Computed values

The (010) surface of AuCu3Sn4 (space group C2/m) (4.3 Å film) was studied in GGA-PBE, where its N(E) within ~0.2 eV of EF equals 0.412 states/eV per atom.
A (010) slab of orthorhombic Nb3AsP2 (space group Imm2, orthorhombic) (5.1-Å-thick slab) was studied in GGA-PBE, where its N(E) within ~0.2 eV of EF equals 0.917 states/eV per atom.
Within AM05, a (11-20) slab of hexagonal LaLi4Rb (space group P6/mmm, hexagonal) (7.8-Å-thick slab) is found to have a N(E) within ~0.2 eV of EF of 0.726 states/eV per atom.
Within GGA-PBEsol, FeCo2Pt3 (space group P4/mmm) is found to have a N(E) within ~0.2 eV of EF of 1.029 states/eV per atom, a spin polarisation of the electronic states near the Fermi level of -59.90 %, a Voigt–Reuss–Hill shear modulus of 118.6 GPa, a modulus of elasticity (Hill average) of 306.6 GPa, an elastic stiffness c11 of 469.6 GPa and an elastic stiffness c12 of 106.9 GPa.